DFT results

According to DFT-r2SCAN, Vac_Si^0 in AlCoSi (F-43m, no. 216) (24-atom supercell, elemental reference states) has a formation energy of 3.20 eV.

According to DFT-HSE06, Vac_Ag^0 in AgSb3 (R-3m, no. 166) (52-atom supercell, Sb-rich conditions) (remark: doubtful: it includes the strain energy of another functional's geometry) has a formation energy of 0.87 eV.

According to DFT-PBEsol, Vac_Pt^0 (next to 5 Pd and 7 Pt) in Pd3Pt4 (Immm, no. 71) (35-atom supercell, Pd-rich conditions) has a formation energy of 1.21 eV.

According to optPBE-vdW, a neutral He interstitial in Ca3MgIn12 (P4/mmm) (32-atom cell, from the pure elements) (remark: doubtful: it includes the strain energy of another functional's geometry) has a formation energy of 1.90 eV.

According to DFT-r2SCAN, Vac_Li^0 in BiLiCs2 (Cmcm, no. 63) (32-atom supercell, elemental reference states) has a formation energy of 1.52 eV.

According to DFT (LDA), Vac_Rb^0 in Cu3KRb2As2 (R-3m, no. 166) (32-atom supercell, elemental reference states) (remark: doubtful: it includes the strain energy of another functional's geometry) has a formation energy of 1.35 eV.

According to DFT-r2SCAN, a neutral Mo vacancy in LiYMo3O8 (P3m1) (26-atom cell, from the pure elements) has a formation energy of 4.30 eV.

According to PET-OMat-S (machine-learned potential), a neutral Ti vacancy (site 3 of 5) in WTi5C4Si2 (P3m1) (48-atom cell, from the pure elements) has a formation energy of 5.38 eV.

According to DFT-HSE06, Vac_Nb^0 (site 4 of 5) in MoNb10 (C2/m, no. 12) (33-atom supercell, Nb-rich conditions) (remark: doubtful: it includes the strain energy of another functional's geometry) has a formation energy of 3.51 eV.

At the DFT-r2SCAN level, a neutral Rh vacancy in ZrRhZnIn (F-43m) (32-atom cell, from the pure elements) shows a formation energy of 2.08 eV.

According to DFT-HSE06, Vac_Ge^0 in Ba4GeP (Fddd, no. 70) (24-atom supercell, elemental reference states) (remark: doubtful: it includes the strain energy of another functional's geometry) has a formation energy of 2.33 eV.

At the r2SCAN+D3(BJ)-ATM level, a neutral In vacancy (site 1 of 4) in In4Ga3AlAs8 (Pm) (32-atom cell, from the pure elements) (remark: doubtful) shows a formation energy of 3.73 eV.